Computed values

Q: What does HSE06@PBE give for the (101) surface of ZrO2 (P42/nmc) (11.8 Å film)?
A: The EA is 2.27 eV.
Experimentally, ZrO2 (phase not stated) has an electron affinity of 2.07 eV.

Task: estimate the PBEsol result for a sheet of In3GaSeS3 (remark: doubtful).
Answer: EA 4.45 eV

Task: estimate the PBEsol result for a (010) slab of monoclinic AlAsGa2P2 (Cm, no. 8) (d_slab = 5.9 Å).
Answer: EA 5.09 eV

Q: What does PBEsol give for a (110) film of aluminium arsenide (roughly 14 Å in thickness, outermost As sites occupied by P)?
A: The EA is 4.69 eV.

Q: What does HSE06@PBE give for the (11-20) surface of LaYO3 (P-3m1) (3.8 Å film)?
A: The EA is 1.26 eV.

Q: What does HSE06@PBE give for a (001) slab of monoclinic ClNaO3 (P2_1/m, no. 11) (d_slab = 12.4 Å)?
A: The EA is 1.08 eV.

Q: What does PBE give for a sheet of rhombohedral GeI2LaY (R3m, no. 160) (1 ML) (remark: doubtful)?
A: The EA is 4.35 eV.

Task: estimate the HSE06@PBE result for the (11-20) surface of AlBP2 (P3m1) (10.5 Å film).
Answer: EA 3.78 eV